Computed values

- As2Se3 (C2/m, #12), Te_Se defect, 4i Wyckoff site, 3 As neighbours, mean distance 2.62 Å: HSE06 distance between Te and its nearest neighbor As in the 0 charge state 2.68 Å, Δr(Te) from the lattice site, q = 0 0.22 Å